## unsupported (-111) nanosheet comprising 6 cationic layers of m-ZrO<sub>2</sub> (P21/c), 2 Zr of the second cation layer replaced by La, with 1 O vacancy, per 44 Å² cell, no adsorbates
LDA on r²SCAN+rVV10 geometries results
remark: not checked against measurements
La doping energy ΔE with uptake of La<sub>2</sub>O<sub>3</sub> (hexagonal) and release of ZrO<sub>2</sub> (monoclinic): 0.422 eV per La
Δ(E<sub>vac</sub>,near − E<sub>vac</sub>,far) on doping (faces near to and far from the dopants): -0.67 eV

## freestanding (001)-oriented HfO<sub>2</sub> thin film 6 cation layers thick, cut from the ferroelectric orthorhombic Pca2_1 phase, polar axis c, 1×2 cell, with 2 × (OH⁻ added on the positive face and H⁺ added on the negative face), doped with 1 La for Hf and 1 F for O per 52 Å² cell, dopants in the outermost cation layer at the polarization's positive face
r²SCAN+rVV10 results
remark: not checked against measurements
solution energy (taking up hexagonal La2O3 and HF and giving off monoclinic HfO2 and H2O): -2.478 eV per La

## freestanding (001)-oriented Hf<sub>0.5</sub>Zr<sub>0.5</sub>O<sub>2</sub> thin film 6 cation layers thick, cut from the ferroelectric orthorhombic Pca2_1 phase, polar axis c, Hf and Zr in alternate planes, 1×2 cell, with 2 × (OH⁻ added on the positive face and H⁺ added on the negative face), doped with 1 La for Hf and 1 interstitial H per 53 Å² cell, dopants in the outermost cation layer at the polarization's positive face
r²SCAN+rVV10 results
remark: not checked against measurements
E<sub>sol</sub> (from H<sub>2</sub>O and hexagonal La<sub>2</sub>O<sub>3</sub>, releasing m-HfO<sub>2</sub>): -1.954 eV per La